First-principles data

At the r2SCAN+rVV10 level, arsenic pentasulfide(001) surface (P21/c, No. 14) shows a surface energy σ of 0.17 J m-2.

According to DFT-r2SCAN, orthorhombic strontium zirconate(100) surface (Pnma, No. 62) has a surface energy σ of 1.33 J m-2.

According to DFT-r2SCAN, YScSiO5(11-1) surface (C2/c, No. 15) has a surface energy σ of 1.22 J m-2.

At the DFT-r2SCAN level, Er4PtCd(111) surface (F-43m, No. 216) shows a surface energy σ of 1.14 J m-2.

According to DFT-r2SCAN, SrPd4As2(010) surface (Cmmm, No. 65) has a surface energy σ of 0.74 J m-2.

According to r2SCAN+rVV10, lanthanum magnesium titanate(11-2) surface (P21/c, No. 14) (remark: perhaps lowered by a distortion) has a surface energy σ of 1.43 J m-2.

According to r2SCAN+rVV10, CuIn2AsTe2(001) surface (I-4m2, No. 119) has a surface energy σ of 0.41 J m-2.

At the DFT-r2SCAN level, orthorhombic zinc monoarsenide(101) surface shows a surface energy σ of 0.58 J m-2.

According to DFT-r2SCAN, the (011) surface of Hf2Sn (Pnma) has a surface energy σ of 1.59 J m-2.

At the DFT-r2SCAN level, Fe13Ge2(131) surface (P-1, No. 2) shows a surface energy σ of 2.21 J m-2.

At the DFT-r2SCAN level, Zr8O3N(011) surface (P2/m, No. 10) shows a surface energy σ of 1.83 J m-2.

At the DFT-r2SCAN level, Fe6AlB2(010) surface (Immm, No. 71) shows a surface energy σ of 2.37 J m-2.

According to DFT-r2SCAN, NaCd3O4(201) surface (Cmmm, No. 65) has a surface energy σ of 0.66 J m-2.

According to r2SCAN+rVV10, Bi3InSe6(0001) surface (R3m, No. 160) has a surface energy σ of 0.15 J m-2.

According to DFT-r2SCAN, Ag2CdSiTeSe3(111) surface (Cm, No. 8) has a surface energy σ of 0.29 J m-2.

According to DFT-r2SCAN, MgAl(100) surface (P4/mmm, No. 123) has a surface energy σ of 0.87 J m-2.

According to DFT-r2SCAN, Zr5Sn2C3(01-15) surface (R-3m, No. 166) has a surface energy σ of 1.83 J m-2.

According to DFT-r2SCAN, TaGeH(10-10) surface (P-6m2, No. 187) has a surface energy σ of 1.97 J m-2.

At the DFT-r2SCAN level, spinel magnesium thioaluminate(100) surface (another cut) (remark: may be polar) shows a surface energy σ of 0.86 J m-2.

At the r2SCAN+U level, beta-nickel oxalate(012) surface shows a surface energy σ of 0.40 J m-2.

At the r2SCAN+rVV10 level, tungsten tetrachloride(001) surface (C2/m, No. 12) shows a surface energy σ of 0.13 J m-2.

According to r2SCAN+rVV10, yttrium(III) selenide(001) surface (Fddd, No. 70) has a surface energy σ of 0.65 J m-2.

At the DFT-r2SCAN level, the (110) surface of LaMg4Ag2 (I4/mmm) shows a surface energy σ of 0.71 J m-2.

At the DFT-r2SCAN level, Cu2MgIn2S5(42-3) surface (C2, No. 5) shows a surface energy σ of 0.58 J m-2.